Computed values

Task: estimate the DFT-PBE result for L10 FeNi in P4/mmm (remark: doubtful: the cell and its end members may not have kept one structure).
Answer: energy of mixing from Ni and Fe in the Fm-3m structure -138.8 meV/atom